First-principles data

AlN(101̄0) with one NH₂ adsorbed at each top-layer Al site and one H at each top-layer N site, Cl atom (bonded to Ti; one of 4 alike) of intact adsorbed TiCl4, at a coverage of 1.08/nm²
functional: r2SCAN ΔSCF on r2SCAN+rVV10 geometries
remark: not checked against measurements
EB(Cl 2p3/2) − EB(Cl 2p3/2, Cl bonded to Ti in TiCl₄ gas): -3.66 eV
Cl 2p3/2 BE shift, initial-state part (reference: Cl bonded to Ti in gas-phase TiCl₄): -2.48 eV
final-state relaxation contribution to the Cl 2p3/2 chemical shift from chlorine bonded to titanium in the free TiCl₄ molecule: -1.18 eV

bare m-HfO₂(001) surface, Cl atom (bonded to 2 Hf of the surface) of reacted AlCl3 (split into AlCl2 (on Hf and O) and Cl (on Hf)), at a coverage of 0.95/nm²
functional: PBEsol ΔSCF on r2SCAN+rVV10 geometries
remark: not checked against measurements; the surface is metastable, as it has a lower form; other products may be lower
EB(Cl 2p3/2) − EB(Cl 2p3/2, Cl bonded to Al in AlCl₃ gas): -1.60 eV